First-principles data

With r²SCAN+rVV10, we obtain for Ni(001) on YTaO4(−111) (M′-fergusonite structure) an interfacial spacing d of 1.86 Å.
Calculations on Nb(110) on SnO2(100) with r²SCAN+rVV10 (remark: the interface didn't stay intact) yield an interfacial spacing d of 1.09 Å.
With r²SCAN+rVV10, we obtain for Cu3Au(111) on SrO-ended SrTiO3(001) (cubic perovskite structure) an interfacial spacing d of 2.55 Å.
Calculations on Pb(111) on Ta2O5(110) with r²SCAN+rVV10 yield an interfacial spacing d of 2.40 Å.
Calculations on Ru(0001) on NaCl(110) with r²SCAN+rVV10 yield an interfacial spacing d of 2.67 Å.
Calculations on Al(111) on YAlO3(001) with r²SCAN+rVV10 yield an interfacial spacing d of 1.90 Å.
Calculations on Rh(001) on rutile-structured GeO2(100) with r²SCAN+rVV10 yield an interfacial spacing d of 1.56 Å.
With r²SCAN+rVV10, we obtain for Cr(110) on ZnO(11−20) an interfacial spacing d of 1.24 Å.